We ran r²SCAN on Nb2RhSi2 (space group C2/m) and found that its ε″ (interband, 0.5 eV) is 57, its ε″ (interband, 0.75 eV) is 43, its ε″ (interband, 1 eV) is 39, its ε″ (interband, 1.25 eV) is 32, its ε″ (interband, 1.5 eV) is 26 and its ε″ (interband, 2 eV) is 26.

We ran r²SCAN on Cu₂MgY₃ (space group P4/mmm) and found that its ε″ (interband, 3 eV) is 5.7 and its ε″ (interband, 5 eV) is 5.9.

When Al₅NbZr₆ (space group P2/m) is calculated with r²SCAN, the ε″ (interband, 0.5 eV) is 67, the ε″ (interband, 0.75 eV) is 53, the ε″ (interband, 1 eV) is 40, the ε″ (interband, 1.25 eV) is 38, the ε″ (interband, 1.5 eV) is 34 and the ε″ (interband, 2 eV) is 25.

When In₅NaPt (space group P4/mmm) is calculated with r²SCAN, the ε″ (interband, 0.5 eV) is 52, the ε″ (interband, 0.75 eV) is 60, the ε″ (interband, 1 eV) is 48, the ε″ (interband, 1.25 eV) is 43, the ε″ (interband, 1.5 eV) is 35 and the ε″ (interband, 2 eV) is 24.

When Ga₆Mg₂Sr (space group Immm) is calculated with r²SCAN, the ε″ (interband, 0.5 eV) is 36, the ε″ (interband, 0.75 eV) is 26, the ε″ (interband, 1 eV) is 16, the ε″ (interband, 1.25 eV) is 18, the ε″ (interband, 1.5 eV) is 25 and the ε″ (interband, 2 eV) is 39.

We ran r²SCAN on Ag₅Sc₆Sn (space group Immm) and found that its ε″ (interband, 0.5 eV) is 53, its ε″ (interband, 0.75 eV) is 18, its ε″ (interband, 1 eV) is 16, its ε″ (interband, 1.25 eV) is 14, its ε″ (interband, 1.5 eV) is 12 and its ε″ (interband, 2 eV) is 10.

When RuTcZr₂ (space group Fm-3m) is calculated with r²SCAN, the ε″ (interband, 0.5 eV) is 13, the ε″ (interband, 0.75 eV) is 9.8, the ε″ (interband, 1 eV) is 10, the ε″ (interband, 1.25 eV) is 10, the ε″ (interband, 1.5 eV) is 11 and the ε″ (interband, 2 eV) is 25.

We ran r²SCAN on Co₂PtSc₃ (space group P4/mmm) and found that its ε″ (interband, 0.5 eV) is 16, its ε″ (interband, 0.75 eV) is 18, its ε″ (interband, 1 eV) is 19, its ε″ (interband, 1.25 eV) is 18, its ε″ (interband, 1.5 eV) is 15 and its ε″ (interband, 2 eV) is 15.

When Ag₃Mg₂Sn₂ (space group Immm) is calculated with r²SCAN, the ε″ (interband, 0.5 eV) is 66, the ε″ (interband, 0.75 eV) is 42, the ε″ (interband, 1 eV) is 30, the ε″ (interband, 1.25 eV) is 28, the ε″ (interband, 1.5 eV) is 18 and the ε″ (interband, 2 eV) is 13.

We ran r²SCAN on MgAu8Al2 (space group C2/m) and found that its ε″ (interband, 0.5 eV) is 105, its ε″ (interband, 0.75 eV) is 73, its ε″ (interband, 1 eV) is 55, its ε″ (interband, 1.25 eV) is 37, its ε″ (interband, 1.5 eV) is 26 and its ε″ (interband, 2 eV) is 16.

When ScRhAgAu (space group Pmmm) is calculated with r²SCAN, the ε″ (interband, 3 eV) is 18 and the ε″ (interband, 5 eV) is 5.9.

When ordered Mg₁.₅Zn₁.₅Al₄ (space group Immm) is calculated with r²SCAN, the ε″ (interband, 3 eV) is 11 and the ε″ (interband, 5 eV) is 1.8.